DFT (r2SCAN) predicts that the potassium barium protactinium oxide K₄Ba₃PaO₈ in C2/m has a net magnetic moment μ of 0.06 Bohr magnetons per atom.
DFT (r2SCAN) gives the Nb-Fe-Pt compound NbFe₂Pt₈ in C2/m a net magnetic moment μ of 0.74 Bohr magnetons per atom.